When the reaction Si-H* + SiH3Me → Si-SiH2Me* + H2 (SiH3Me = methylsilane) on (2×1)-reconstructed Si₀.₅Ge₀.₅(100) with each dimer atom capped by one H (1.22 nm² cell) is calculated with rev-vdW-DF2//r²SCAN+rVV10 (remark: not checked against measurements; one random arrangement of the alloy; other bonds change too), the reaction energy (from the separated reactants to the adsorbed products) is -0.29 eV, the reaction energy (from the separated reactants to the separated products) is -0.25 eV and the desorption energy of the gaseous product is 0.04 eV. When the reaction Ti(CH3)2(Cp)* → Ti(CH3)(Cp)* + CH3* on N/Ti-terminated TiN(100) is calculated with harmonic transition-state theory on rev-vdW-DF2 (remark: this method missed its lab check on barriers), the log10 of the forward rate constant in s⁻¹ (200 °C) is 1.2, the log10 of the forward rate constant in s⁻¹ (300 °C) is 3.4, the log10 of the forward rate constant in s⁻¹ (400 °C) is 4.8 and the log10 of the backward rate constant in s⁻¹ (300 °C, per site at unit coverages) is 7.3. We ran scalar-relativistic CCSD(T) on an isolated pair of neutral Zr and Tl atoms (lowest electronic state found, relative to the separate atoms) (remark: not checked against measurements; lacks spin-orbit coupling, which matters here) and found that its interaction energy (1.8 Å apart) is 12.09 eV, its interaction energy (2 Å apart) is 5.070 eV and its interaction energy (2.4 Å apart) is 0.034 eV. When the (111) coherent twin boundary with an anion twin plane in MgO in Fm3̄m is calculated with r2SCAN, the expansion normal to the fault is 0.117 Å. When the reaction COH* → CO* + H* on Rh(111) is calculated with harmonic transition-state theory on rev-vdW-DF2 (remark: this method missed its lab check on barriers), the log10 of the forward rate constant in s⁻¹ (200 °C) is 3.8, the log10 of the forward rate constant in s⁻¹ (300 °C) is 5.3, the log10 of the forward rate constant in s⁻¹ (400 °C) is 6.4 and the log10 of the backward rate constant in s⁻¹ (300 °C, per site at unit coverages) is -1.7. When a surface Ni atom (bonded to 4 Si, and to C of the adsorbate; 0.1 Å below the adsorbate-free surface's top heavy atom) beside intact adsorbed CF on bare NiSi(010), in the setting Pnma, whose b is the shortest axis (coverage 0.89 per nm²) is calculated with r²SCAN ΔSCF on r²SCAN+rVV10 geometries (remark: its lab check passed, but had no case like this; the thin slab distorts; the surface is metastable, as it has a lower form; its calibration, in a metal, may not carry over; a bond of the surface opens), the core-level Ni 2p3/2 binding energy (from the Fermi level, calibrated to one measured line) is 853.06 eV. We ran DD-r²SCAN on substitutional Au on the Si site in beta-Si₃N₄ (net spin 2 μB at charge +1 and 1 μB at charge 0) (remark: the spin is unsure; such values missed their lab check) and found that its emission width at 0 K (electron capture at charge +1) is 0.56 eV. We ran PBEsol on r²SCAN+rVV10 geometries on perovskite-type BaTiO₃ ((111) film at -2% biaxial strain, space group R3m, pseudocubic axes a ≤ b ≤ c) (remark: this method missed its lab check) and found that its optical permittivity along a is 6.16, its optical permittivity along b is 6.16 and its optical permittivity along c is 6.18.